DFT results

Q: What does PBEsol on r2SCAN+rVV10 geometries give for an unsupported 6-cation-layer Hf0.5Zr0.5O2 (111) slab cleaved from the monoclinic P21/c phase (Hf and Zr alternating plane by plane, bare surfaces, 2 Gd on Hf sites and 1 O vacancy per 49 Å² lateral cell, dopants in the middle layers) (remark: not checked against measurements)?
A: The energy of solution of bixbyite Gd2O3 with formation of monoclinic HfO2 is 0.632 eV per Gd and the absolute change in vacuum-level offset upon doping is 0.23 eV.

Q: What does LAK on r2SCAN geometries give for an In atom (bonded to 5 O; 2.74 Å from the defect) at interstitial H (charge +1; as a hydroxyl; nearest metals Ga at 2.6 Å, Zn at 2.6 Å, In at 2.7 Å, In at 2.7 Å and In at 2.7 Å) in a-InGaZnO (In:Ga:Zn = 2:3:1) (remark: such values missed their lab check, which had only other elements; a learned potential made the glass; the structure isn't a minimum in HSE06; includes a lasting rearrangement of the glass)?
A: The ¹¹⁵In C_Q is 232 MHz.

Task: estimate the DD-PBE0 on HSE06 geometries result for the Hf(Ge)-V(Ge) associate in alpha-quartz GeO2 (charge -1, spin 1/2, about C1 symmetry, nucleus: Hf with 6 O at 1.97 to 2.57 Å, part of the defect, 2.57 Å from the atom with the most spin) (remark: the isotropic part lacks core polarization).
Answer: isotropic hyperfine coupling constant of ¹⁷⁷Hf -5.04 MHz and ¹⁷⁷Hf anisotropic hyperfine parameter b (A∥ = a + 2b) -0.25 MHz

Q: What does r2SCAN meta-GGA give for the Ti-Al compound TiAl3 [I4/mmm, #139] (D022 structure, shear on the (001) plane in the [010] direction, remaining stresses relaxed to zero) (remark: this method missed its lab check)?
A: The theoretical shear strength at the first true-stress peak is 17.0 GPa and the τ_ideal/G is 0.161.

Task: estimate the HSE06 hybrid DFT result for C on O's site next to C on O's site in α-quartz SiO2 [P3221] (in its lowest form at each charge) (remark: not checked against measurements).
Answer: (0/−1) charge transition level above the VBM 5.86 eV

Q: What does TASK give for Hf on Al's site near the interface of amorphous HfO2 on amorphous Al2O3 (2.1 Å into the amorphous Al2O3 from interface 1, at a site bonded to 5 O) (remark: one site in one model; shallow levels aren't counted)?
A: The thermodynamically stable charge state with EF at the valence band maximum of amorphous HfO2 is 1 e and the charge state of lowest formation energy at the conduction band minimum of amorphous HfO2 is 0.00 e.

Task: estimate the r2SCAN+rVV10 result for the reaction Si-C + HBr → Si-Br + H-C of one molecule with one Si-C bond in organosilicate glass (SiCOH) with CH2 as a quarter of its bridges (modelled as Si32C16O48H32) (at one 1.84 Å bond picked as typical, with the attacked Si bonded to 3 O and 1 C, and the leaving C to 2 H and 2 Si at angles of 110°, 110° and 110° to the bond) (remark: not checked against measurements; the glass is a bond-switching model).
Answer: initial-state energy (molecule next to the bond) referenced to the free gas and the bare glass -0.51 eV

Task: estimate the r2SCAN on r2SCAN+rVV10 geometries result for a surface O atom (bonded to 2 Hf, and to Hf of the adsorbate; accepting an H bond from O; 0.3 Å below the adsorbate-free surface's top heavy atom) beside intact adsorbed Hf(NMe2)4 on aminated monoclinic HfO2(001) (bridging NH2: 3.8 nm⁻², bridging OH: 3.8 nm⁻²) (adsorbed at an areal density of 0.95/nm²) (remark: the surface is metastable, as it has a lower form; at best metastable, as a reacted form is lower).
Answer: ground-state partial charge on O from Bader analysis -1.33 e and O Bader charge (core-hole state, incl. hole charge) -0.81 e

Q: What does r2SCAN+rVV10 give for a neutral S atom on Si's site in clean Si(001)-2x1, As top layer (surface supercell of 2.36 nm²) (remark: this method missed its lab check; may include the trapping of the dopant's carrier)?
A: The segregation energy from layer 9 to layer 4 (beneath a dimer row), negative if favorable is 0.01 eV and the sixth-layer segregation energy, referenced to the ninth layer, negative if favourable is -0.02 eV.

Task: estimate the rev-vdW-DF2 result for the band of the antisymmetric W-C stretch of C bonded to O and W (one mode per cell) at the reacting site before the step W(CO)5* → W(CO)4* + CO* (earlier: W(CO)6 dissociates at its bond to CO) on uncovered (0001) face of ruthenium (simulation cell of 1.0 nm²).
Answer: d_avg of the bonds involved in the stretching mode 2.042 Å

Task: estimate the r2SCAN+rVV10 result for an isolated Ir adatom at the A-type step (square microfacet) of Al(111) (remark: the adatom is metastable, as it's lower once it enters or rearranges the surface).
Answer: distance to the nearest Al atom at the step's foot 2.35 Å and magnitude of the Hirshfeld spin moment at the step's foot 0.00 μB

Q: What does HSE06 hybrid DFT give for the Ca(Al)-Cu(i) associate in sapphire (Al2O3) (charge -1, spin 1/2, about C3 symmetry, nucleus: O with 3 Al at 1.78 to 1.85 Å and 1 Ca at 2.47 Å, 1.78 Å from the atom with the most spin, mean of 3 alike) (remark: this charge is never the stable one)?
A: The ¹⁷O A-tensor eigenvalue of smallest magnitude is -34.5 MHz, the oxygen-17 hyperfine interaction tensor eigenvalue with the middle absolute value is -34.8 MHz, the ¹⁷O principal hyperfine coupling constant (largest in magnitude) is -44.8 MHz and the core correction A1c to the ¹⁷O Fermi-contact hyperfine coupling is 1.80 MHz.

Task: estimate the r2SCAN+rVV10 result for Si-doped, O-deficient polar orthorhombic Pca2_1 Hf0.5Zr0.5O2 with Si on 6.25% of cation sites and uncompensated vacancies on 1.56% of O sites (zero external stress, single Hf15Zr15Si2O63 SQS cell, concerted ferroelectric switching via tetragonal geometry) (remark: not checked against measurements; the tetragonal structure is distorted).
Answer: switching barrier Eb 45.0 meV per formula unit, energy of the switched state referenced to the as-built state, dopants staying on the same sites 33.5 meV per formula unit and Ps = ΔP/2 along the c axis 43.2 μC/cm2

Task: estimate the PBEsol ΔSCF on r2SCAN+rVV10 geometries result for a C atom (in C5H8N2; bonded to 2 N, and to O of the surface) of reacted 1,3-dimethylimidazol-2-ylidene (turned into C5H8N2O (with O from the slab, with no bond to the surface)) on clean (111)-oriented Cu2O surface (adsorbed at an areal density of 0.81/nm²) (remark: not checked against measurements; another termination may be more stable; the surface is metastable, as it has a lower form; includes a rearrangement of the slab; other products may be lower; less sure, as electrons probably drifted into a level that the hole pulls down).
Answer: ΔBE of C 1s vs. 2-fold N-coordinated C in gas-phase IMe carbene 3.39 eV

Task: estimate the r2SCAN+rVV10 result for an isolated Ag atom on a WSe2 monolayer under 1.5% in-plane biaxial tensile strain (remark: this method missed its lab check on metal adatoms).
Answer: ΔE_ads from the free atom (negative = exothermic) -0.720 eV

Q: What does HSE06 hybrid DFT give for the F(O)-Sc(Mg) associate in periclase (MgO) (charge +1, spin 1/2, about C2v symmetry, nucleus: O with 6 Mg at 2.09 to 2.10 Å, 4.7 Å from the atom with the most spin, mean of 2 alike)?
A: The isotropic ¹⁷O hyperfine constant A_iso is -1.24 MHz, the A_dip(¹⁷O) (A∥ = A_iso + 2A_dip) is -0.19 MHz, the CQ(¹⁷O) is 0.16 MHz, the quadrupole asymmetry parameter is 0.06 and the net unpaired spin inside the atomic Voronoi polyhedron is 0.001 electrons.